Simulation summary

Task: estimate the DFT (r2SCAN) result for HgAsO$_{3}$ (space group P$\bar{3}$1m).
Answer: formation energy -1.05 eV per atom

Q: What does DFT (r2SCAN) give for Mo$_{6}$WTa (space group P4/mmm)?
A: The formation energy is -0.07 eV per atom.

Q: What does r2SCAN+rVV10 give for YbTl$_{2}$LiCl$_{6}$ (space group P2$_{1}$/c)?
A: The formation energy is -1.91 eV per atom.

Q: What does DFT (r2SCAN) give for ordered In$_{1.5}$Ga$_{0.5}$Sn (space group Cmmm)?
A: The formation energy is 0.11 eV per atom.

Task: estimate the r2SCAN+U+rVV10 result for caesium hexachloromolybdate(IV) (space group Fm$\bar{3}$m).
Answer: formation energy -1.76 eV per atom
Measurements on it find a formation enthalpy of -1512 kJ/mol, or -1.741 eV/atom (single crystal, 298 K).

Q: What does r2SCAN+rVV10 give for UMg$_{2}$Rb$_{3}$Se$_{6}$ (space group C2/m)?
A: The formation energy is -1.48 eV per atom.

Task: estimate the DFT (r2SCAN) result for Pd$_{8}$Mn$_{2}$Te (space group Immm).
Answer: formation energy -0.30 eV per atom

Q: What does r2SCAN+U give for MnInF5 (space group C2/c)?
A: The formation energy is -2.84 eV per atom.

Q: What does DFT (r2SCAN) give for Ga$_{4}$IrSr (space group Cmcm)?
A: The formation energy is -0.49 eV per atom.

Q: What does DFT (r2SCAN) give for Pb$_{2}$AgK$_{3}$O$_{6}$ (space group C2/m)?
A: The formation energy is -1.20 eV per atom.

Task: estimate the r2SCAN+U+rVV10 result for CoSb2F8 (space group C2/m).
Answer: formation energy -2.34 eV per atom

Task: estimate the DFT (r2SCAN) result for HfZr2CoRh2Al3 (space group Amm2).
Answer: formation energy -0.77 eV per atom